Simulation summary

Within r²SCAN shifted to the HSE06 gap, Cd₅(BO₃)₃F in Cm, monoclinic is found to have a refractive index in the long-wavelength limit of 1.80, an electronic contribution to the dielectric constant of 3.24, an index of refraction at 589 nm of 1.83, a Δn(λ → ∞) of 0.055, a birefringence at 589 nm of 0.061 and an Abbe number of 41. Within r²SCAN+rVV10 shifted to the HSE06 gap, Na₂MnHf₂Se₆ in C2/m, monoclinic is found to have a refractive index in the long-wavelength limit of 2.64, an electronic contribution to the dielectric constant of 6.98, an index of refraction at 589 nm of 3.07, a Δn(λ → ∞) of 0.338, a birefringence at 589 nm of 0.721 and a direct absorption onset at α = 1 μm⁻¹ of 2.13 eV. Within r²SCAN+rVV10 shifted to the HSE06 gap, C₁₄H₈N₆O₂ in P2₁/c, monoclinic is found to have a refractive index in the long-wavelength limit of 1.98, an electronic contribution to the dielectric constant of 3.94, an index of refraction at 589 nm of 2.16, a Δn(λ → ∞) of 0.167, a birefringence at 589 nm of 0.188 and a direct absorption onset at α = 1 μm⁻¹ of 2.61 eV. Within r²SCAN+rVV10 shifted to the HSE06 gap, Cu(NO₃)₂·6H₂O in P1̄, triclinic is found to have a refractive index in the long-wavelength limit of 1.53, an electronic contribution to the dielectric constant of 2.35, an index of refraction at 589 nm of 1.55, a Δn(λ → ∞) of 0.173, a birefringence at 589 nm of 0.180 and an Abbe number of 68. C24H20Br2N2O4 in P-1 was studied in r²SCAN+rVV10 shifted to the HSE06 gap, where its refractive index in the long-wavelength limit equals 1.77, its electronic contribution to the dielectric constant equals 3.14, its index of refraction at 589 nm equals 1.81, its Δn(λ → ∞) equals 0.234, its birefringence at 589 nm equals 0.257 and its Abbe number equals 28. Within r²SCAN+rVV10 shifted to the HSE06 gap, AgBi₂SbS₆ in R3, rhombohedral is found to have a refractive index in the long-wavelength limit of 3.21, an electronic contribution to the dielectric constant of 10.3, an index of refraction at 589 nm of 3.44, a Δn(λ → ∞) of 0.137, a birefringence at 589 nm of 0.064 and a direct absorption onset at α = 1 μm⁻¹ of 1.47 eV. Hg₃AsSe₄Br in P6₃mc, hexagonal was studied in r²SCAN+rVV10 shifted to the HSE06 gap, where its refractive index in the long-wavelength limit equals 2.84, its electronic contribution to the dielectric constant equals 8.09, its index of refraction at 589 nm equals 3.35, its Δn(λ → ∞) equals 0.351, its birefringence at 589 nm equals 0.629 and its direct absorption onset at α = 1 μm⁻¹ equals 2.19 eV. CuClF₂ in P1̄, triclinic was studied in r²SCAN+rVV10 shifted to the HSE06 gap, where its refractive index in the long-wavelength limit equals 1.62, its electronic contribution to the dielectric constant equals 2.64, its index of refraction at 589 nm equals 1.65, its Δn(λ → ∞) equals 0.274, its birefringence at 589 nm equals 0.295 and its Abbe number equals 26. Al2Se2ICl in Cm was studied in r²SCAN+rVV10 shifted to the HSE06 gap, where its refractive index in the long-wavelength limit equals 2.06, its electronic contribution to the dielectric constant equals 4.24, its index of refraction at 589 nm equals 2.13, its Δn(λ → ∞) equals 0.099, its birefringence at 589 nm equals 0.110 and its Abbe number equals 21. Li₂TeI₆ in R3̄, rhombohedral was studied in r²SCAN shifted to the HSE06 gap with spin–orbit coupling, where its refractive index in the long-wavelength limit equals 2.72, its electronic contribution to the dielectric constant equals 7.42, its index of refraction at 589 nm equals 3.69, its Δn(λ → ∞) equals 0.060, its birefringence at 589 nm equals 0.190 and its direct absorption onset at α = 1 μm⁻¹ equals 2.15 eV. (C₈H₁₄N₂)Br₂ in P1̄, triclinic was studied in r²SCAN+rVV10 shifted to the HSE06 gap, where its refractive index in the long-wavelength limit equals 1.77, its electronic contribution to the dielectric constant equals 3.14, its index of refraction at 589 nm equals 1.81, its Δn(λ → ∞) equals 0.226, its birefringence at 589 nm equals 0.254 and its Abbe number equals 29. TlBe2VF8 in R-3 was studied in r²SCAN+U shifted to the HSE06 gap, where its refractive index in the long-wavelength limit equals 1.52, its electronic contribution to the dielectric constant equals 2.30, its index of refraction at 589 nm equals 1.53, its Δn(λ → ∞) equals 0.001, its birefringence at 589 nm equals 0.001 and its Abbe number equals 59. Within r²SCAN+U shifted to the HSE06 gap, AcFeIrO₆ in P312, trigonal is found to have a refractive index in the long-wavelength limit of 2.59, an electronic contribution to the dielectric constant of 6.68, an index of refraction at 589 nm of 3.02, a Δn(λ → ∞) of 0.195, a birefringence at 589 nm of 0.252 and a direct absorption onset at α = 1 μm⁻¹ of 1.54 eV. Within r²SCAN+U+rVV10 shifted to the HSE06 gap, Fr3CoBr5 in I4/mcm is found to have a refractive index in the long-wavelength limit of 1.74, an electronic contribution to the dielectric constant of 3.02, an index of refraction at 589 nm of 1.77, a Δn(λ → ∞) of 0.001, a birefringence at 589 nm of 0.001 and an Abbe number of 35. Within r²SCAN shifted to the HSE06 gap, YAcUO₆ in P3̄1c, trigonal is found to have a refractive index in the long-wavelength limit of 1.95, an electronic contribution to the dielectric constant of 3.80, an index of refraction at 589 nm of 1.99, a Δn(λ → ∞) of 0.106, a birefringence at 589 nm of 0.114 and an Abbe number of 32. Within r²SCAN shifted to the HSE06 gap with spin–orbit coupling, RbKUO₄ in I4mm, tetragonal is found to have a refractive index in the long-wavelength limit of 1.83, an electronic contribution to the dielectric constant of 3.36, an index of refraction at 589 nm of 1.88, a Δn(λ → ∞) of 0.017, a birefringence at 589 nm of 0.000 and an Abbe number of 27.